formula & symmetry & system & theory & remark & result \\
\hline
SrZnSbF & P4/nmm, no. 129 & neutral vacancy on the Sb sublattice, 32-atom supercell, referenced to the pure elements & vdW-DF3-opt1 & doubtful: it includes the strain energy of another functional's geometry & formation energy 1.9 eV \\
ditantalum silicide (Ta$_2$Si) & I4/mcm, no. 140 & Si-site Cu, 1-in-8 replacement & PET-MAD-S 1.6 (machine-learned potential) & - & substitution energy 1.7 eV \\
Sr$_2$NiCuP$_2$ & P-6m2, no. 187 & - & HSE & doubtful: it includes the strain energy of another functional's geometry & formation energy -0.9 eV per atom \\
Y$_3$Ag$_2$Al & P4/mmm, no. 123 & Ag-site Pb, 1-in-8 replacement & GGA-PBEsol & - & substitution energy -0.3 eV \\